Calculated properties

| Formula | Space group | Case | Method | Remark | Result |
|---|---|---|---|---|---|
| Si5Ge2CSn2 | Cm | - | MACE-MPA-0 (machine-learned potential) | - | volume 21.2 A^3/atom |
| AuSc (110) surface | Pm-3m | 9.5 Å thin film | r2SCAN | - | surface energy 1.24 J/m^2 |
| MnCsBr3 (10-10) surface | P6_3/mmc | 6.5 Å thin film | SevenNet-l3i5 (machine-learned potential) | not the ground state | surface energy 0.04 J/m^2 |
| Ga4ZnMg3 (100) surface | Immm | 7.5 Å thin film | PBEsol | doubtful | density of states within about 0.2 eV of the Fermi energy 0.353 states/eV per atom |